Simulation summary

Within r²SCAN, TaTi2MoCN3 (P3m1) (remark: doubtful: it includes the strain energy of another functional's geometry) is found to have a ΔE_f of -0.97 eV per atom.